Computed values

We ran r2SCAN on w-boron nitride and found that its calculated energy gap is 5.74 eV. In the lab, BN (hexagonal, P63/mmc) shows a band gap of 5.97 eV (single crystal).
We ran LDA on hexagonal GaN (gallium nitride) [P6₃/mmc] (under 1.5 GPa pressure) and found that its conduction-band effective mass is 0.19 m_e. In experiments on GaN (phase not stated) at ambient pressure, the electron mass is 0.2 m_e (isotropic, conduction band minimum).